Formula; Space group; System; Method; Remark; Result
FeCoAs; P-62m; -; r²SCAN; the magnetic order is undecided; net magnetization 0.00 μB per atom
tetragonal TiMo7; #123; (101) slab; r²SCAN; -; surface energy γ 3.21 J/m^2
triclinic Na2Cu5Ge4O14; #2; -; r2SCAN+U; without scattering by spins; "κph,a (300 K, r2SCAN+U BTE) 2.56 W m⁻¹ K⁻¹; b-axis κL at room temperature from the phonon BTE with r2SCAN+U 1.99 W m⁻¹ K⁻¹; c-axis lattice thermal conductivity at room temperature from the Boltzmann transport equation with r2SCAN+U 2.95 W m⁻¹ K⁻¹; maximum directional κL at room temperature from the r2SCAN+U phonon Boltzmann transport equation 4.54 W m⁻¹ K⁻¹; r2SCAN+U BTE mean phonon thermal conductivity at room temperature neglecting phonon-isotope scattering 3.12 W m⁻¹ K⁻¹"
orthorhombic MgAg5Hg2; #55; -; r2SCAN+rVV10; -; net magnetization 0.00 μB per atom